compound, symmetry, functional, remark, formation energy [eV per atom]
TiCo6Si6, No. 191, SevenNet-l3i5 (machine-learned potential), -, -0.59
ordered PtPdSi0.5Ge1.5, No. 6, r2SCAN, doubtful: it includes the strain energy of another functional's geometry, -0.50
Sn2CO6, No. 5, r2SCAN, -, -1.34
CrWN2, P-3m1, PBEsol, doubtful, -0.78